First-principles data

According to HSE06, C on O's site next to Fe on Ga's site in beta-Ga2O3 (C2/m) (charge +1, spin 2, on the Ga site with 6 O at a mean 2.00 Å and the O site with 3 Ga at a mean 1.87 Å, about Cs symmetry, nucleus: O with 3 Ga at 1.87 to 2.09 Å and 1 Fe at 2.01 Å, 2.01 Å from the atom with the most spin) (remark: may be spin-contaminated) has a ¹⁷O A_iso of -12.0 MHz, an electron–nuclear dipolar coupling constant T for ¹⁷O (A∥ = A_iso + 2T) of -3.59 MHz, a ¹⁷O quadrupole coupling constant of -2.53 MHz, an EFG asymmetry (V_xx − V_yy)/V_zz of 0.15, a net unpaired spin inside the atomic Voronoi polyhedron of 0.091 electrons and an integrated s spin density inside the atomic PAW sphere of 0.006 electrons. According to r2SCAN, the Li_i–S_O complex in alpha-quartz silicon dioxide (total magnetic moment 1 μB for q = 0 and 0 μB for q = -1) (remark: one charge is never the lowest (negative U); such values missed their lab check) has a FWHM at 0 K of the luminescence from hole capture by a centre of charge -1 of 0.57 eV. At the r2SCAN+rVV10 level, one He atom in Sc2O3 in the amorphous state (static geometry at the minimum-energy site of one simulation cell, centre 2.08 Å from the closest atom of the guest-free glass, closest contact He···O = 2.51 Å) (remark: a learned potential made the glass; bonds of the glass change) shows a harmonic vibrational frequency of the guest's highest mode with the glass atoms frozen of 360 cm^-1, a 2nd highest harmonic eigenfrequency of the guest with the glass immobilised of 200 cm^-1 and an ω_harm of the guest (3rd highest mode, fixed host) of 180 cm^-1. According to RPBE, a single Mn atom adsorbed on Ni(111) at a biaxial strain of −1.5% (remark: the same calculation in r2SCAN+rVV10 missed its lab check on metal adatoms) has an adatom adsorption energy, E_ads = E(slab+atom) − E(slab) − E(atom) of -2.912 eV. According to PBEsol on HSE06 geometries, the H_i–V_P complex in gallium(III) phosphide (GaP) (charge -1, spin 1/2, about Cs symmetry, nucleus: P with 4 Ga at 2.35 to 2.40 Å, 2.4 Å from the atom with the most spin) has a net unpaired spin inside the atomic Voronoi polyhedron of 0.070 electrons. According to ωB97M-V//r2SCAN+rVV10, the ligand transfer F* + AlCl2(CH3) → Cl* + AlFCl(CH3), which hands Cl to a top Al atom (originally bonded to 4 F and 2 O) on AlOF (amorphous) (in-plane supercell area: 1.39 nm2) (remark: r2SCAN+rVV10 missed its lab check on barriers; a lower path may exist; a more strongly bound state lies off this path; one site of one small amorphous model; the barrier may be largely the molecule's release from another site; the starting site has a lower form) has an overall activation energy with desorption included, taken as the largest climb from any state to a later one of 1.74 eV. According to r2SCAN, hexagonal indium(III) nitride (InN) (P6_3mc) (B4 structure, tensile axis ∥ [2-1-10], uniaxial stress state) has a volume change at 15% tensile strain of 2.5 %, a volume change at 17.5% tensile strain of 2.1 %, a volume change at 18.7% tensile strain of 1.1 % and a volume change at 20% tensile strain of 0.1 %. According to DLPNO-CCSD(T)/CBS//B3LYP-D4 plus ωB97M-V/SMD solvation, Si–Si oxidation by ClO⁻(aq) in silicon modeled as the SiH2F-SiH3 cluster (with 3 extra water molecules treated explicitly, 1 mol L⁻¹ etchant, oxidation via a multistep mechanism) (remark: this method missed its lab check; rough, as its top isn't a saddle; only the oxidant's O transfer was searched, and its Cl transfer may be much faster) has a ΔG‡ at 25 °C (maximum rise in G from the reactants or any prior minimum) of 44.6 kJ mol⁻¹ and a log₁₀(k_TST/s⁻¹) per bond (25 °C, [etchant] = 1 M) of 5.0. At the HSE06 on r2SCAN geometries level, an O atom (bonded to 1 In and 3 Zn; 2.69 Å from the defect) at an O vacancy with one H 2.3 Å away (charge -1; as H on metal; the missing O was bonded to 2 In and 2 Zn; the metals nearest to the vacant site are Zn at 1.6 Å, In at 1.8 Å, Zn at 1.9 Å, In at 2.3 Å and Ga at 3.4 Å) in amorphous InGaZnO4 (cooled at 270 K/ps) (remark: such values missed their lab check; a learned potential made the glass; it may ionize in a larger cell; metals trap two of the electrons, and in HSE06 such forms are almost never as stable as charge +1) shows a NQCC C_Q for ¹⁷O of 2.12 MHz. According to HSE06, the Y_Hf–W_Hf complex in baddeleyite-type hafnium dioxide (charge -1, spin 1, about C1 symmetry, nucleus: O with 2 Hf at 2.04 to 2.10 Å and 1 W at 2.07 Å, 2.07 Å from the atom with the most spin) has a ¹⁷O A_iso of 2.43 MHz, an electron–nuclear dipolar coupling constant T for ¹⁷O (A∥ = A_iso + 2T) of -2.81 MHz, a ¹⁷O quadrupole coupling constant of -2.96 MHz, an EFG asymmetry (V_xx − V_yy)/V_zz of 0.42, a net unpaired spin inside the atomic Voronoi polyhedron of 0.081 electrons and an integrated s spin density inside the atomic PAW sphere of -0.001 electrons. According to r2SCAN ΔSCF on r2SCAN+rVV10 geometries, a surface Si atom (bonded to 3 Si, and to O of the adsorbate; 0.4 Å below the adsorbate-free surface's top heavy atom; one of 2 alike) beside intact adsorbed MoO2Cl2 on clean Si(100)-p(2×2) surface with asymmetric dimers (coverage 0.85 × 10¹⁴ cm⁻²) (remark: its lab check passed, but had no case like this; at best metastable, as a reacted form is lower) has a Si 2p3/2 core-level binding energy (CLBE, from the surface's pre-adsorption vacuum level, aligned to one measured peak) of 105.07 eV, a binding energy offset of the silicon 2p3/2 photoemission peak from the substrate's own peak of 0.82 eV, a Si 2p3/2 CLS in the initial-state approximation, relative to the substrate peak of 0.66 eV and a Si 2p3/2 core-level shift from the substrate line (final-state part only) of 0.16 eV. According to HSE06 on r2SCAN geometries, an O atom (bonded to 3 Ga at 1.85 to 2.05 Å) in amorphous In-Ga oxide (In:Ga = 1:5) (defect-free, quenched sample 3) (remark: such values missed their lab check; a learned potential made the glass) has a NQCC C_Q for ¹⁷O of 4.60 MHz. At the LAK on r2SCAN geometries level, an In atom (with a share of the trapped electrons; neighbours O at 2.09, 2.10, 2.21 and 2.29 Å; nearest metal In at 2.97 Å; 1.62 Å from the defect) at an O vacancy (charge 0; the missing O was bonded to 4 In; nearest metals In at 1.6 Å, In at 1.9 Å, In at 2.0 Å, In at 2.7 Å and In at 3.6 Å) in amorphous In-Ga-Zn oxide (In:Ga:Zn = 4:1:1) (remark: such values missed their lab check, which had only other elements; a learned potential made the glass) shows a ¹¹⁵In nuclear quadrupole coupling constant (C_Q) of -204 MHz and an electric-field-gradient (EFG) asymmetry η of 0.65. At the r2SCAN level, Ge at the bcc Mo Σ19 (116)[1-10] symmetric tilt boundary (replacing the least crowded molybdenum atom, one solute atom for every 0.61 nm²) (remark: this method missed its lab check) shows a ΔE_seg (bulk Mo substitutional reference, negative = exothermic segregation) of -0.31 eV. At the HSE06 ΔSCF level, an N atom (bonded to 3 Ga at 1.91 to 1.95 Å and 1 Al at 1.92 Å; 2.3 Å from the defect's centre; 6.1 Å into the Al0.25Ga0.75N from the interface at the Ga face (0001) of GaN) at interstitial H (charge -1; 4.8 Å into the Al0.25Ga0.75N from the interface at the Ga face (0001) of GaN) in a stack of commensurately strained Al0.25Ga0.75N on (0001) GaN (remark: atoms' shifts narrowly missed their lab check; one small model of the interface; the alloy is an ordered stand-in; includes this model's interface dipole) shows a N 1s core-level shift relative to the mean binding energy inside defect-free GaN of -0.66 eV. According to HSE06 on r2SCAN geometries, an O atom (bonded to 2 Ga and 1 Zn; 2.93 Å from the defect) at an O vacancy (charge 0; the missing O was bonded to 3 Ga; nearest metals Ga at 1.5 Å, Ga at 1.5 Å, Ga at 2.4 Å, Ga at 2.9 Å and Ga at 3.3 Å) in a-Ga-Zn-O (cation ratio Ga:Zn = 5:1) (remark: such values missed their lab check; a learned potential made the glass) has a NQCC C_Q for ¹⁷O of 4.67 MHz. At the r2SCAN+rVV10 level, wurtzite GaN with Mg on 4.17% of the cation sites and Sn on 4.17% of the cation sites (stress-free, one quasi-random Ga44Mg2Sn2N48 cell, uniform polarization reversal through the layered hexagonal structure) (remark: not checked against measurements) shows a switching barrier E_b of 450.3 meV per formula unit, an energy difference between the reversed and initial states at fixed dopant positions of 0.8 meV per formula unit and a spontaneous polarization P_s (half the switched charge along c) of 132.1 μC/cm². According to HISS, H interstitial near the interface between Al2O3 and As-terminated GaAs(001) (4.4 Å into the amorphous Al2O3 from interface 1, the upper As-terminated (001) face of GaAs against Al2O3, bonded to 1 O at charge +1, bonded to 1 Al at charge -1) (remark: one site in one model; its depth differs with its charge; the same calculation in HSE06 missed its lab check) has a thermodynamic charge-state transition energy (+1/-1) from the valence band top of GaAs of 0.29 eV. At the r2SCAN level, (Na, In)-codoped w-ZnO with Na on 25% and In on 25% of cation sites (σ = 0, monodomain, single SQS configuration, Zn24Na12In12O48) (remark: not checked against measurements) shows an elastic constant C11 of 128 GPa, an elastic constant C12 of 84 GPa, an elastic constant C13 of 70 GPa, an elastic constant C33 of 61 GPa and an elastic constant C44 of 28 GPa. According to TASK, a missing Si atom close to the HfO2/Si(001) heterointerface (8.5 Å into the Si from interface 2, the lower (001) face of Si against HfO2, at a site bonded to 4 Si) (remark: one site in one model; a nearby site is lower; a lower state of another sort isn't counted; the same calculation in HSE06 missed its lab check) has an ε(-1/-2) − E_VBM, Si of 0.91 eV. At the DD-PBE0 on HSE06 geometries level, Be on Al's site in wurtzite AlN (P63mc) (charge 0, spin 1/2, about C3v symmetry) shows a summed spin population Σρ(Al) of 0.01 electrons, a summed spin population Σρ(Be) of 0.01 electrons and a summed spin population Σρ(N) of 0.99 electrons. According to harmonic transition-state theory on optB88-vdW//rev-vdW-DF2, the formation of surface-bound Al(CH3)2 and acac fragments from Al(acac)(CH3)2 adsorbed on the Al/Ru-terminated (110) facet of RuAl (acac: acetylacetonate) (remark: the same calculation in rev-vdW-DF2 missed its lab check on barriers) has a log10(k_1/s⁻¹), forward step, T = 200 °C of -0.7, a log10(k_1/s⁻¹), forward step, T = 300 °C of 1.8, a log10(k_1/s⁻¹), forward step, T = 400 °C of 3.5, a log10 of the backward rate constant in site⁻¹ s⁻¹ at 300 °C and unit coverages of 6.9 and a log10 of the reactive sticking coefficient at 300 °C of 0.0. At the HSE06-D3(BJ)//r2SCAN+rVV10 level, the etch step (*Ge)GeH3 + H(g) → *Ge• + GeH4(g) (H• breaking the last Ge-Ge back bond) on Ge(111) with every top Ge atom bearing a single H (in-plane supercell area: 1.25 nm2) (remark: not checked against measurements) shows an overall reaction energy, separated reactants to separated products of -0.83 eV, a ΔE_rxn (separated reactants → adsorbed products, before desorption) of -1.11 eV and a product desorption energy of 0.28 eV. According to HISS, a normal near-interface Al-O bond in the o-HfO2(100) on a-Al2O3 system (1.1 Å into the amorphous Al2O3 from interface 1, total charge 0, reaction: Al-O + H2 → Al-H + H-O) (remark: one path at one site in one model; an end point may not be fully relaxed; may include a change elsewhere in the stack; not checked against measurements) has a forward activation energy of 0.66 eV, an energy of the transition state relative to the final state of 0.47 eV and a total-energy change from initial to final state of 0.20 eV.